Mg12W11SeO48 (C2) | r2SCANh | atomic volume 10.8 Å³ per atom
Ag$_2$MgGeTe$_4$ (I$\bar{4}$2m, no. 121) | r2SCAN+rVV10 | atomic volume 31.4 Å³ per atom
La$_3$Ga$_4$ClF (R3m, no. 160) | r2SCAN+rVV10 | atomic volume 23.5 Å³ per atom
Ru$_2$ZnSi (ruthenium zinc silicide) (Fm$\bar{3}$m, no. 225) | r²SCAN | atomic volume 12.7 Å³ per atom
Ca$_3$BeV$_{12}$O$_{32}$ (calcium beryllium vanadium oxide) (P1, no. 1) | HSE | atomic volume 13.4 Å³ per atom
Y3InAs4 (Pm-3m) | r²SCAN | atomic volume 24.6 Å³ per atom
BaHfN$_2$ (barium hafnium nitride) (P4/nmm, no. 129) | GGA-PBEsol | atomic volume 17.5 Å³ per atom
SrLa$_2$W$_2$ReN$_9$ (P3c1, no. 158) | r²SCAN | atomic volume 12.9 Å³ per atom
ordered PbHf$_{0.25}$Ti$_{0.75}$O$_3$ (R3m, no. 160) | HSE | atomic volume 13.0 Å³ per atom
K4Ga2O3(O2)2 (P-1) | r²SCAN | atomic volume 15.8 Å³ per atom
Ca$_3$LaO$_4$ (calcium lanthanum oxide) (Pm$\bar{3}$m, no. 221) | r²SCAN | atomic volume 14.8 Å³ per atom
Ba-Pd compound Ba$_3$Pd$_4$ (Immm, no. 71) | r²SCAN | atomic volume 28.6 Å³ per atom
Bi$_5$Ga$_2$O$_{12}$ (bismuth gallium oxide) (C2/m, no. 12) | r²SCAN | atomic volume 13.5 Å³ per atom
ordered PtSn$_{0.25}$Si$_{0.75}$ (P2$_1$, no. 4) | r²SCAN | atomic volume 16.7 Å³ per atom
TeSO$_5$ (P$\bar{1}$, no. 2) | r2SCAN+rVV10 | atomic volume 13.3 Å³ per atom
Sr$_6$Bi$_2$Mg$_2$Te$_5$ (strontium bismuth magnesium telluride) (R$\bar{3}$m, no. 166) | r2SCAN+rVV10 | atomic volume 35.3 Å³ per atom